Simulation summary

## Mg₂NbN₃ (C2/c)
r2SCAN results
average Nb-site bond length (5 nearest neighbors): 2.043 Å